| formula | symmetry | case | functional | remark | result |
|---|---|---|---|---|---|
| HfRu | - | (110) film, about 9 Å thick, with Zr for the outermost Hf | vdW-DF-cx | - | density of states within about 0.2 eV of the Fermi level 0.741 states/eV per atom |
| Bi2Sb4Te9 | Cm | sheet, 1 layer | r2SCAN+D3(BJ) | - | electron affinity 4.24 eV |
| La2CoRuO6 | P21/c | (010) surface, 8.6 Å film | PBE | - | surface energy 1.06 J/m2 |
| In2CS | R3m, no. 160 | neutral S-on-C antisite defect, 28-atom cell, chemical potentials of the pure elements | LDA | doubtful: it includes the strain energy of another functional's geometry | defect formation energy -2.92 eV |
| In2Al3P2As3 | R3m | (11-20) surface, 6.2 Å film | PBE | - | calculated smallest direct gap 0.571 eV |
| Ga2AlAs3 | Cm, no. 8 | neutral Li in an interstitial position, (001) biaxial strain ε = -1%, 30-atom cell, relative to the pure elements | r2SCAN | doubtful: it includes the strain energy of another functional's geometry | defect formation energy 0.64 eV |
| Cd3Br4Cl2 | P-1, no. 2 | sheet, 1-layer | HSE06@PBE | - | calculated band gap 4.60 eV |
| HfTiSe2Te2 | P2/m, no. 10 | sheet, 1-layer | LDA | - | work function 5.21 eV |